When a (110) film of InGaAs2 (about 8 Å thick) is calculated with DFT-LDA, the electron affinity χ is 4.03 eV.